DFT results

- WNi₁₄Zn (space group #123): r²SCAN states at the Fermi level per eV per atom of its element (W 5d) 0.60, states at the Fermi level per eV per atom of its element (Ni 3d) 0.94, states at the Fermi level per eV per atom of its element (Zn 3d) 0.007
- Ti₄CSb₂P (space group #164): r²SCAN interband ε2 (3 eV) 16, interband ε2 (5 eV) 11
- NbHBr₆ (space group #2): r²SCAN+rVV10 electron mass (at 7° from a) 1.4 m_e, electron mass (at 23° from the normal to the ac plane) 2.4 m_e, electron mass (at 6° from the normal to the ab plane) 8.8 m_e
- C₄H₁₀O₆Zn (space group #15): HSE06 theoretical least direct gap 7.00 eV, theoretical band gap with spin-orbit coupling 7.00 eV
- Ti4NiN2 (space group Cmcm): r²SCAN field gradient Vzz (Ni) -4.71 ×10²¹ V/m², field gradient's asymmetry (Ni) 0.66, quadrupole coupling size (Ni) 18.5 MHz, highest NQR line (Ni) 9.88 MHz, field gradient Vzz (N) 0.12 ×10²¹ V/m², field gradient's asymmetry (N) 0.52
- Mg₃Ni₆Si₂ (space group #229): r²SCAN field gradient Vzz (Mg) 1.29 ×10²¹ V/m², field gradient's asymmetry (Mg) 0.00, quadrupole coupling size (Mg) 6.19 MHz, highest NQR line (Mg) 1.86 MHz, field gradient Vzz (Ni) -3.41 ×10²¹ V/m², field gradient's asymmetry (Ni) 0.22
- CsNa₂Cu₃As₂ (space group #166): r²SCAN electrons per atom (filled shells, As 4p) 4.4, band centre from the valence band top (filled shells, As 4p) -2.35 eV
- Li₅TiP₃ (space group #15): HSE06 theoretical least direct gap 1.50 eV, theoretical band gap with spin-orbit coupling 1.26 eV
- La₂Al₂Si (space group #63): r²SCAN net moment 0.1 μB per atom
- HfCuAl (space group #187): r²SCAN states at Fermi level with spin-orbit coupling 0.47 per eV per atom, cohesive energy with spin-orbit coupling 4.89 eV/atom
- La8Te4SeS3 (space group R-3m): r²SCAN+rVV10 states at Fermi level with spin-orbit coupling 0.32 per eV per atom
- CeZr₂N₄ (space group #166): r²SCAN distance to the next valence band 1.02 eV
- Hf₃Fe₂ (space group #123): r²SCAN mean Bader charge (Hf) 0.87 e, mean Bader charge (Fe) -1.31 e
- ScTe₂ (space group #63): r²SCAN+rVV10 interband ε2 (3 eV) 10, interband ε2 (5 eV) 6.4
- ZrMn₂Pt₉ (space group #123): r²SCAN field gradient Vzz (Zr) -0.80 ×10²¹ V/m², field gradient's asymmetry (Zr) 0.00, quadrupole coupling size (Zr) 3.42 MHz, highest NQR line (Zr) 1.03 MHz, field gradient Vzz (Mn) 0.03 ×10²¹ V/m²
- Li₄CuOsO₆ (space group #5): r²SCAN+U mean Bader charge (Li) 0.90 e, mean Bader charge (Cu) 1.18 e, mean Bader charge (Os) 2.51 e, mean Bader charge (O) -1.22 e